Simulation summary

With transition-state theory on r2SCAN+rVV10, we obtain for bis(acetylacetonato)dioxomolybdenum adsorbed on a full inhibitor layer of butanethiol (bound by BuSH → C4H9S* + ½ H2; 5.6 per nm²) on bare TiN(100) surface (1.78 nm² cell, gas at 10 Pa) (remark: not checked against measurements; its electronic state is in doubt; the reference layer relaxed to a lower form; with estimated vibrations) a log10 of the equilibrium fractional coverage by the intact molecule at 250 °C, ignoring reactions of -9.6.
With transition-state theory on rev-vdW-DF2//r2SCAN+rVV10, we obtain for tetrakis(dimethylamido)hafnium adsorbed on a full inhibitor layer of phenylphosphonic acid (bound by PhPO3H2 → PC6H6O3* + ½ H2; 2.0 per nm²), less one molecule per cell, on W(110) (clean surface) (1.48 nm² cell, gas at 10 Pa) (remark: not checked against measurements; with estimated vibrations) a log10 of the equilibrium fractional coverage by the intact molecule at 250 °C, ignoring reactions of -0.2.